First-principles data

LiNi$_2$P$_2$ (I4/mmm)
functional: r2SCAN
colour CIELAB (L*): 71
colour CIELAB (a*): 5
colour CIELAB (b*): 9
colour CIELAB (C*): 10

H$_5$PaTc (Immm)
functional: r2SCAN
colour CIELAB (L*): 73
colour CIELAB (a*): 4
colour CIELAB (b*): -2
colour CIELAB (C*): 5

Ge$_2$LaNi$_5$ (Immm)
functional: r2SCAN
colour CIELAB (L*): 79
colour CIELAB (a*): 1
colour CIELAB (b*): 8
colour CIELAB (C*): 8

Al$_6$Ga$_2$Ir (P-62m)
functional: r2SCAN
colour CIELAB (L*): 85
colour CIELAB (a*): 0.00
colour CIELAB (b*): -1
colour CIELAB (C*): 1

Ga$_3$LaSc$_2$ (P4/mmm)
functional: r2SCAN
colour CIELAB (L*): 81
colour CIELAB (a*): 2
colour CIELAB (b*): 2
colour CIELAB (C*): 3

CuMg$_3$Pt$_{12}$ (P4/mmm)
functional: r2SCAN
colour CIELAB (L*): 85
colour CIELAB (a*): 1
colour CIELAB (b*): 3
colour CIELAB (C*): 3

La3Mg7Sn4 (C2/m)
functional: r2SCAN
colour CIELAB (L*): 78
colour CIELAB (a*): 1
colour CIELAB (b*): -1
colour CIELAB (C*): 1

GaLa$_2$Pd$_2$ (P4/mbm)
functional: r2SCAN
colour CIELAB (L*): 75
colour CIELAB (a*): 3
colour CIELAB (b*): 4
colour CIELAB (C*): 5

Tb3Au3Ga8 (Immm)
functional: r2SCAN
colour CIELAB (L*): 83
colour CIELAB (a*): -1
colour CIELAB (b*): 1
colour CIELAB (C*): 1

CaCu$_2$In$_9$ (I4$_1$/amd)
functional: r2SCAN
colour CIELAB (L*): 92
colour CIELAB (a*): 0.00
colour CIELAB (b*): 0.00
colour CIELAB (C*): 0.00

ScW (P4/nmm)
functional: r2SCAN
colour CIELAB (L*): 76
colour CIELAB (a*): 4
colour CIELAB (b*): 0.00
colour CIELAB (C*): 4

DyNiGe2 (No. 71)
functional: r2SCAN
colour CIELAB (L*): 76
colour CIELAB (a*): -2
colour CIELAB (b*): 4
colour CIELAB (C*): 4